Calculated properties

Compound	Symmetry	Case	Functional	Remark	Result
P-stacked bilayer of GaSe-type GaTe on the sliding path AbbA/BccB → AbbA/CaaC	-	site order: bottom to top, uppercase = anion	optB86b-vdW	not checked against measurements	fixed lattice constant (a = a_monolayer) 4.083 Å; change in the electrostatic potential step (top vacuum minus bottom vacuum) 100.6 mV; magnitude of ΔP_2D/2 on switching (out-of-plane dipole per unit area) 0.445 pC/m; 2D elastic stiffness c11 (single layer) 60.2 N/m; 2D elastic stiffness c12 (single layer) 13.4 N/m
short-circuited Rh/o-Hf0.5Zr0.5O2/Rh heterostructure (polar Pca2_1 phase, all layers (111)-oriented)	-	10 cation layers, ordered alloy, fcc Rh strained to match the film, abrupt interfaces, single domain, polarization referenced to cubic fluorite, layers numbered along the polarization direction	r2SCAN+rVV10	not checked against measurements	average cation Bader charge in cation layer 1 2.59 e; average cation Bader charge in cation layer 2 2.67 e; average cation Bader charge in cation layer 3 2.67 e; average cation Bader charge in cation layer 4 2.67 e; average cation Bader charge in cation layer 5 2.67 e; average cation Bader charge in cation layer 6 2.67 e
unsaturated bond on a Si atom bonded to three C atoms, close to the interface of SiO2 on the polar faces of 4H-SiC, model 3	-	0.6 Å into the 4H-SiC from interface 1, the Si face, (0001), of 4H-SiC against SiO2, total charge 0, reaction: Si• + H2O → Si-OH + H	HISS	one path at one site in one model; the released atom ends up bonded, not free; not checked against measurements	reaction energy, ΔE -2.60 eV
Si(110) covered with hydrogen except at the reacting site	-	band of the symmetric Ge-H stretch of GeH3 bonded to Ge (2 modes per cell) at the reacting site after the step Ge2H6(g) → GeH3* + GeH3* (at two bonded surface atoms (bare Ge and bare Ge)), simulation cell of 1.3 nm²	r2SCAN+rVV10	the product may have lower forms	avg. bond length (stretching bonds) 1.532 Å; longitudinal interatomic force constant (Cartesian IFC) of the bond 15.5 eV/Å²
β-Si3N4	P63/m	O on N's site next to interstitial H, on the N site with 3 Si neighbours at a mean 1.74 Å, net spin 1 μB at charge -1 and 0 μB at charge -2, in a metastable form at charge -1	HISS + one-dimensional multiphonon theory with HSE06 coupling	one charge is never the lowest (negative U); it has rearranged away from the named sites; the pair isn't bound at some charges; one vibration describes it poorly; such values missed their lab check badly, and real capture can be far faster	direct nonradiative multiphonon electron capture cross section at T = 300 K, initial charge state -1 2.1e-16 cm²
C on O's site near the interface of amorphous SiO2 on β-Ga2O3(-201)	-	3.2 Å into β-Ga2O3 from interface 1	HSE06	one site in one model; a metastable level; this method missed its lab check	(+1/0) CTL referenced to the VBM of β-Ga2O3 2.48 eV; (0/-1) CTL referenced to the VBM of β-Ga2O3 2.77 eV; (-1/-2) CTL referenced to the VBM of β-Ga2O3 2.19 eV
AuAl2	Fm-3m	interstitial N next to a vacancy of Al	LAK + defect scattering theory	not checked against measurements; spin-orbit coupling would change it; only metastable, as the same atoms are lower as a pair	dρ_0/dc (c → 0) 23.0 μΩ cm per at.%
niobium carbide	Fm-3m	palladium diffusing by the vacancy mechanism, replacing niobium, with a niobium-site vacancy as its partner	r2SCAN	-	Bader atomic charge of palladium in the transition-state configuration -0.17 e; Pd magnetic moment at the saddle point 0 Bohr magnetons; relaxation volume ΔV_rel at the transition state 5.8 Å3; d_min(Pd-C) at the TS 2.12 Å; d_min(Pd-Nb) at the TS 2.69 Å
rearranged form of amorphous SiO2 with free OH, then modified (added HF: 5.5 per nm²)	-	recoil ejection of SiF2(OH) from the surface, kick along the outward normal to the group SiF2(OH) as a whole, which has 1 Si-O bond to the surface and whose Si lies 1.40 Å below the highest atom, 1.45 nm² cell at 0 K	r2SCAN molecular dynamics	not checked against measurements; may be off, as the trajectory didn't conserve energy well; a weaker kick sends it skimming sideways, and might free it in the end; a learned potential made the glass; the threshold for a recoil of one of its atoms alone could be quite different	threshold recoil energy 13.6 eV; recoil threshold in units of the frozen-atom removal energy 1.82
α-bismuth telluride	-	bismuth-site tungsten	r2SCAN+rVV10	-	minimum W–Te interatomic distance in charge state 0 2.81 Å; displacement of W from the lattice site in charge state 0 0.23 Å
bare rutile TiO2(110)	-	ordered monolayer of the alcohol C8H18O (R-OH → RO* + H*, R = octyl, H* on a surface anion), 5.23 molecules per nm², 2 per cell	rev-vdW-DF2	not checked against measurements; sensitive to the slab's thickness; protons moved, so the layer isn't quite the equation's product	reaction energy per molecule relative to the uncoated surface and gas-phase molecules (negative = favorable) -1.46 eV; SAM formation energy per area vs the unfunctionalized surface and gas-phase precursor (favorable when negative) -7.6 eV/nm²
extra Fe atom in FSG dielectric (SiOF) (7% F)	-	+1 charge state, average over supercells	r2SCAN+rVV10 on r2SCAN geometries	not checked against measurements; the glass is a bond-switching model	diffusion barrier for 10 Å of travel starting at the global-minimum site 0.57 eV
zinc-blende gallium phosphide	-	phosphorus vacancy defect, net magnetization 1 μB (q = +2), 0 μB (q = +1)	HISS	one charge is never the lowest (negative U); such values missed their lab check	Franck–Condon shift dFC in charge state +2, from the geometry of charge state +1 0.73 eV; HR factor, q = +2, starting at the q = +1 geometry 62; energy of the effective phonon mode at charge +2, 1D configuration coordinate for the +2/+1 transition 11 meV; Franck–Condon shift dFC in charge state +1, from the geometry of charge state +2 0.55 eV; HR factor, q = +1, starting at the q = +2 geometry 46; energy of the effective phonon mode at charge +1, 1D configuration coordinate for the +2/+1 transition 12 meV
4-layer GaSe with stacking sequence AbbA-BccB-CaaC-AccA	-	site order: bottom to top, uppercase = anion	HSE06 on r2SCAN+rVV10 geometries	not checked against measurements	contribution of layer 1 from the bottom to the conduction band minimum 21 %; contribution of layer 2 from the bottom to the conduction band minimum 32 %; contribution of layer 3 from the bottom to the conduction band minimum 30 %; contribution of layer 4 from the bottom to the conduction band minimum 17 %
amorphous In-Ga-Zn-O (In:Ga:Zn = 1:2:1)	-	10 O atoms (those within 4 Å of the defect) at an O vacancy (charge 0; the missing O was bonded to 1 In, 1 Ga and 1 Zn; nearest metals Ga at 1.7 Å, In at 1.8 Å, Zn at 1.9 Å, Ga at 3.7 Å and In at 4.0 Å)	r2SCAN	not checked against measurements; a learned potential made the glass	mean O 1s ΔBE (initial state, same atoms, defective minus defect-free) 0.02 eV
aqueous cleavage of the Si-Si bond of SiH2-SiH2 in the ring SiH2(SiH2)5 (a cluster model of amorphous silicon) by F⁻	-	extra explicit waters: 3, etchant: 1 M, mechanism: associative	ωB97M-V/C-PCM//B3LYP-D4	this method missed its lab check	Gibbs free energy of the product complex relative to the separated reactants at 25 °C -24.2 kJ/mol
Al(CH3)3* dissociation into Al(CH3)2* and CH3* on O-precovered Mo(110) (6.2 O/nm²)	-	A = 1.12 nm²	rev-vdW-DF2	this method missed its lab check on clean surfaces' barriers; an adsorbed state may be short-lived	barrier height from the adsorbed reactant to the transition state 0.05 eV
amorphous indium gallium oxide with an atomic In:Ga ratio of 1:5	-	O atom (of a hydroxyl; neighbours Ga at 1.86 Å (which has 4 O), In at 2.11 Å (6 O); H at 0.986 Å; 0.99 Å from the defect) at interstitial H (charge -1; as a hydroxyl; nearest metals Ga at 2.2 Å, Ga at 2.4 Å, In at 2.7 Å, In at 3.0 Å and Ga at 3.2 Å)	r2SCAN ΔSCF	a learned potential made the glass; metals trap two of the electrons, and in HSE06 such forms are almost never as stable as charge +1; includes a lasting rearrangement of the glass; without the cell's charged background, about 0.2 eV higher per unit of positive charge	core-electron binding energy shift ΔCEBE of O 1s from the O mean in the defect-free film 0.66 eV
zircon-type ZrSiO4	-	defect pair of silicon-site aluminum and silicon-site phosphorus, lowest formation energy configuration for each q	DD-r2SCAN	the pair may not be bound; not checked against measurements	relaxation volume for q = -2, EF at the VBM 10.7 Å3; Ω_rel for q = -2 with EF at the conduction-band minimum 2.1 Å3; strain derivative of the defect formation energy, dE_f/dε, for biaxial tension in the (001) plane, q = -2, EF at the VBM -64 meV/%; strain derivative of the defect formation energy for uniaxial stress along [100] (tensile strain positive), charge state -2, EF at the VBM, minimum over defect orientations -41 meV/%; strain coefficient of the formation energy (tension positive) for uniaxial loading along [100] with free lateral relaxation, most positive over orientations, charge -2, Fermi level at EV -20 meV/%
perovskite BaTiO3 with 1 Bi for Ba and 1 K for Ba in 8 formula units	-	lowest arrangement found, stress-free, space group Cm	DD-PBE0 on r2SCAN+rVV10 geometries	not checked against measurements; functionals give different space groups	calculated band gap Eg 3.3 eV
polar o-HfO2 co-doped on the cation sublattice with Ca (6.25%) and Nb (12.5%)	-	zero stress, single Hf26Nb4Ca2O64 SQS, homogeneous polarization switching via Pbcm, O ions crossing the cation planes	r2SCAN	the same calculation in r2SCAN+rVV10 missed its lab check; real films switch at far lower fields	forward intrinsic coercive field (maximum-slope estimate from the switching path) 17.6 MV/cm; intrinsic switching field from the maximum slope of the energy path, backward 21.1 MV/cm
Al(CH3)2F* fragmentation step giving Al(CH3)F* + CH3* on an Pt(111) slab	-	-	RPBE//rev-vdW-DF2	further bonds break past the saddle	transition-state energy referenced to the vapour-phase reactant -1.04 eV
a single Mn adatom on Au(100)	-	-	transition-state theory on PBEsol with r2SCAN+rVV10's prefactor	the same calculation in r2SCAN+rVV10 missed its lab check on barriers	jump rate per path along the easiest diffusion direction at 25 °C 0.0050 s⁻¹; jump rate per path along the easiest diffusion direction at 100 °C 5.1 s⁻¹; jump rate per path along the easiest diffusion direction at 250 °C 13000 s⁻¹; jump rate per path along the easiest diffusion direction at 400 °C 1e+06 s⁻¹
polar o-ZrO2 co-doped on the cation sublattice with Sr (6.25%) and Ta (12.5%)	-	zero external stress, random alloy modelled by one Zr26Ta4Sr2O64 SQS	LDA	-	one third of the trace of the static dielectric tensor at fixed strain 27.6; εa at fixed strain (static, long axis) 22.4; ε22^S (static) 30.8; static k value along the polar c axis at fixed strain 29.5
methyl-terminated OSG (SiCOH) with Me/Si = 1.0 (Si22C22O33H66 cell)	-	reaction Si-CH3 + HBr → Si-Br + CH4 of one molecule with one Si-CH3 bond, minimum over the sampled bonds of this type	r2SCAN+rVV10	barely checked against measurements; the glass is a bond-switching model; probably about 0.2 eV too low, to judge by coupled cluster on molecules	reaction barrier measured from the free molecule and the empty glass 0.98 eV
amorphous Ga-Zn oxide (Ga:Zn = 5:1)	-	Ga atom (bonded to 4 O at 1.81 to 1.88 Å) (the 3rd highest in coupling of 4 such), defect-free, quenched sample 6	r2SCAN with semicore states	such values missed their lab check; a learned potential made the glass	⁷¹Ga quadrupole coupling C_Q (eQV_zz/h) 14.3 MHz
amorphous indium gallium oxide with an atomic In:Ga ratio of 1:1	-	O atom (bonded to 3 Ga; 3.78 Å from the defect) at an O vacancy holding two H (charge +2; as one H on metal and a hydroxyl; the missing O was bonded to 3 In and 1 Ga; nearest metals In at 2.0 Å, In at 2.2 Å, Ga at 2.4 Å, In at 2.8 Å and In at 3.8 Å)	HSE06 on r2SCAN geometries	such values missed their lab check; a learned potential made the glass	¹⁷O quadrupole coupling C_Q (eQV_zz/h) 5.49 MHz
gaseous GeCl2(NEt2)	-	name: dichloro(diethylamido)germanium	binary-encounter-Bethe (BEB) theory on G0W0 levels//ωB97X-D3(BJ)	not checked against measurements	electron-impact ionisation rate coefficient for Maxwellian electrons at kT = 2 eV 6.2e-16 m³/s; electron-impact ionisation rate coefficient for Maxwellian electrons at kT = 3 eV 5e-15 m³/s; electron-impact ionisation rate coefficient for Maxwellian electrons at kT = 5 eV 3.3e-14 m³/s; electron-impact ionisation rate coefficient for Maxwellian electrons at kT = 10 eV 1.7e-13 m³/s
aqueous cleavage of the Si-O bond of Si(OH)2-O in the ring Si(OH)2O(SiH2O)3 (a cluster model of SiO2) by F⁻ with NH4⁺	-	associative mechanism, 3 additional explicit waters, preformed etchant complex at 1 mol/L	ωB97M-V/SMD//B3LYP-D4	this method missed its lab check	ΔG‡(25 °C, largest rise from reactants or any earlier minimum) 59.5 kJ/mol; log10 k (Eyring, per bond, k in s⁻¹, 25 °C, 1 M preassociated etchant) 2.4
amorphous HfO2 on amorphous Al2O3	-	O atom (bonded to 1 Al at 1.77 Å and 2 Hf at 2.03 to 2.17 Å; 0.2 Å into the amorphous Al2O3 from the interface) in a stack	r2SCAN ΔSCF on HSE06 geometries	atoms' shifts narrowly missed their lab check; one small model of the interface	ΔBE(O 1s) vs. the amorphous Al2O3 interior mean -0.70 eV
IrSi	Pnma	Pt migration by the vacancy mechanism, on Si's site, paired with a vacancy of Si, axes b < a < c	r2SCAN	not checked against measurements; an upper bound; activation energies built on it missed their lab check	migration energy along [010] 0.79 eV; Em (3D), upper bound 1.98 eV; peak energy of the highest impurity–vacancy exchange step, measured from the most strongly bound impurity–vacancy pair 0.25 eV
diffusion of the N self-interstitial along the Σ9 (221)[1-10] symmetric tilt grain boundary in rock-salt TiN	-	-	r2SCAN	not checked against measurements	defect formation energy at the boundary minus that of the same defect in bulk TiN -5.38 eV